Calculated properties

[HSE06 (relaxed in HSE06) + transition-state theory with r²SCAN prefactors] an O vacancy holding two H in amorphous InGaZnO4 (cooled at 270 K/ps), mean over sites (remark: a learned potential made the glass; not checked against measurements; a larger cell would probably lower r2SCAN's barrier at some sites): common logarithm of the lowest-barrier rate per second for two H on metal sites combining into H2, q = 0, 100 °C = -8.4, common logarithm of the lowest-barrier rate per second for two H on metal sites combining into H2, q = 0, 250 °C = -2.1, common logarithm of the lowest-barrier rate per second for two H on metal sites combining into H2, q = 0, 400 °C = 1.4